DFT results

Formula  Space group  System  Theory  Remark  E_form [eV/atom]  experimental value
K2Sc2TeSeS2  Cm  -  DFT-r2SCAN  -  -1.8  -
CdHg3S3Se  Amm2  -  DFT-r2SCAN  doubtful  -0.3  -
RuO2  #205  -  DFT (LDA)  doubtful: it includes the strain energy of another functional's geometry  -1.5  RuO2 (P42/mnm): formation enthalpy -72.8 kcal/mol (298 K)
ordered Ba0.25Sr0.25Ca0.5Te2  #89  -  AM05  doubtful: it includes the strain energy of another functional's geometry  -1.1  -
ordered WS1.5Te0.5  #12  free-standing 2D crystal, 1-layer slab  DFT (LDA)  doubtful: it includes the strain energy of another functional's geometry  -0.7  -
BeZn2Te3  P3m1  -  DFT-HSE06  -  -0.5  -
B19′ NiTi  -  -  rMS-RPBEl  doubtful: it includes the strain energy of another functional's geometry  -0.4  NiTi (phase not stated): formation enthalpy -67 kJ/mol (298 K)
ordered RbKAgAs0.25P0.75  #8  -  PET-OMAD-S+D3(BJ) (machine-learned potential)  -  -0.3  -
Nb3WMo2  Imma  -  DFT-PBEsol  -  -0.1  -
AuAg2SiSe4  #121  -  PET-MAD-S 1.6 (machine-learned potential)  -  -0.2  -
Cs2ScAgF6  #225  -  BEEF-vdW  -  -3.1  -
KVCl6  #216  -  DFT-r2SCAN  -  -1.5  -
Ta2Ru3Rh3  #6  -  MACE-MPA-0 (machine-learned potential)  -  -0.4  -
MnNi3Sn8  #89  -  BEEF-vdW  doubtful: it includes the strain energy of another functional's geometry  -0.1  -
Ta5Ru  C2/m  -  optB86b-vdW  doubtful: it includes the strain energy of another functional's geometry  -0.2  -
Pt8Si  #139  -  SOGGA  -  -0.2  -